compound & symmetry & system & method & remark & result & experiment \\
\hline
ordered MoSe$_{0.5}$Te$_{1.5}$ & #156 & Bi$_{\mathrm{Te}}$ center (site 1 of 3), 1/12 substitution & DFT-PBEsol & doubtful: it includes the strain energy of another functional's geometry & substitution energy 1.35 eV & - \\
2H-VS$_{2}$ & #194 & nanosheet, 3-layer stack & PBE+D3(BJ) & - & mean distance to the nearest neighbour 2.348 Å; height between the outermost atoms 14.70 Å; mean spacing of the layers 5.854 Å & - \\
Bi1 In2 & #194 & - & PET-OMat-S (machine-learned potential) & - & volume 29.6 Å³ per atom & - \\
Al3 As2 Sb1 & #119 & neutral Al$_{\mathrm{Sb}}$ center, 54-atom host supercell, chemical potentials taken from the elemental phases & DFT (LDA) & doubtful: it includes the strain energy of another functional's geometry & defect formation energy 2.32 eV & - \\
Y2Sc3In2N7 & Imm2 & Zr substituting for In (site 1 of 2), 1 in 4 & DFT (LDA) & doubtful: it includes the strain energy of another functional's geometry & substitution energy -4.57 eV & - \\
Hg1 Se1 Te1 Zn1 & #160 & (11$\bar{2}$0) slab, 6.5 Å thick layer & DFT-r2SCAN & - & calculated smallest direct gap 1.315 eV & - \\
Ge3 Hf1 O16 Si2 Sn2 & #25 & - & DFT-PBEsol & - & mean distance from Hf to its 6 nearest neighbours 2.032 Å & - \\
Co1 Fe1 Ni8 Pd1 Pt1 & #6 & - & PET-OMat-S (machine-learned potential) & - & transverse speed of sound in a polycrystal 2.808 km/s; elastic Debye temperature 411.0 K & - \\
Ni2TlSe2 & I4/mmm & (101) surface, 3.7 Å film & DFT-PBEsol & - & mean distance to the nearest neighbour 2.433 Å; distance between the film's outermost nuclei 2.642 Å; shortest distance between two atoms 2.208 Å & - \\
beta-tin Si & #141 & (110) slab, 11.8 Å thick layer & DFT-PBEsol & - & density of states within about 0.2 eV of the Fermi level 0.430 states/eV per atom & - \\
Mg1 Sc2 Se4 & #141 & Cl$_{\mathrm{Se}}$ center, 1/16 substitution & DFT-PBEsol & - & lattice constant a 7.835 Å; lattice constant c 11.05 Å; mean distance from the doped site to its 4 nearest neighbours 2.730 Å; change in volume per atom -0.601 % & - \\
Ta3SeS3 & Cm & - & MACE-MPA-0 (machine-learned potential) & - & shear modulus (Hill average) 61.07 GPa; Young's modulus (Hill average) 155.9 GPa; highest zone-centre vibration of the computed cell 363.6 cm⁻¹ & - \\
O2 Pb1 Sn1 & #129 & - & PBE+D3(BJ) & - & lattice constant a 3.926 Å; lattice constant c 9.839 Å; density 7.838 g/cm³; mean distance to the nearest neighbour 2.278 Å; mean spacing of the layers 4.919 Å & - \\
C1 Zn2 & #58 & Li$_{\mathrm{Zn}}$ center, 1/16 substitution & DFT-r2SCAN & - & density of states within about 0.4 eV of the Fermi level 0.134 states/eV per atom & - \\
Hf & Fm-3m & (110) surface, 18.7 Å film & optB86b-vdW & - & work function 3.52 eV & Hf (P63/mmc): work function 3.53 eV (thermal work function, thermionic) \\
B1 Nb1 O4 & #141 & (110) slab, 4.4 Å thick layer & DFT (LDA) & - & surface energy 1.82 J/m² & - \\
Cu1 Na2 O2 & #71 & (010) slab, 4.5 Å thick layer & DFT-PBE & - & density of states within about 0.2 eV of the Fermi level 0.269 states/eV per atom; spin polarisation near the Fermi level 31.27 %; largest spin moment on one atom 0.403 μB & - \\
C1 Si3 & #160 & (11$\bar{2}$0) slab, 16.5 Å thick layer & PET-OMAD-S (machine-learned potential) & - & surface energy 0.79 J/m² & - \\
ThCr2Si2-type SrCo$_{2}$P$_{2}$ & - & (101) slab, 3.5 Å thick layer & DFT-PBEsol & - & largest spin moment on one atom 0.637 μB & - \\
S1 Se1 Sn1 & #109 & (110) slab, 7.9 Å thick layer & DFT-r2SCAN & - & ionization potential 6.01 eV & - \\
ordered Cd$_{0.75}$Hg$_{0.25}$Te & #215 & - & Stillinger-Weber (force field) & - & volume 33.9 Å³ per atom & - \\
Ni1 Pt1 & #166 & (11$\bar{2}$0) slab, 9.3 Å thick layer & PET-OMat-S (machine-learned potential) & - & surface energy 2.23 J/m² & - \\
B4 Li1 Na7 O10 & #1 & - & DFT (LDA) & doubtful & hole mass (harmonic mean over directions) 6.512 m_e & - \\
Ta2NbWC4 & P3m1 & neutral W vacancy, 32-atom cell & DFT-PBEsol & - & density of states within about 0.4 eV of the Fermi level 0.267 states/eV per atom & - \\